compound & space group & case & method & result \\
\hline
Os3Mo & Pmmn, #59 & - & HSE12s+SOC & near-Fermi-level density of states (DOS, window half-width ≈ 0.2 eV) 0.685 states/eV per atom \\
Cu6Co3TiZr2 & Fmmm, #69 & (001) biaxial strain, ε = -1.6% & DFT (PBEsol) & theoretical bandgap 0.00 eV \\
In2Sc2YN5 & R3m, #160 & +1.5% [0001] uniaxial strain & r2SCAN meta-GGA & lattice parameter along the a axis 3.301 angstrom; unit-cell parameter c 40.34 angstrom; ρ 6.262 g/cm^3; average nearest-neighbour interatomic distance 2.311 angstrom; minimum first-shell coordination distance d_min of Sc 2.275 angstrom; longest Sc bond length in the first coordination shell 2.319 angstrom \\
Sr2Ni4Mg3Zn3 & P6/mmm & - & OFR2 & E_form -0.11 eV atom⁻¹ \\